Computed values

Ge in Fd-3m, in shear on (111) along [1-10], other stresses relaxed by HSE06 on r²SCAN geometries (remark: on a coarse k-mesh that may miss the band edges) → band-gap energy at the highest point of the r2SCAN stress–strain curve 0.00 eV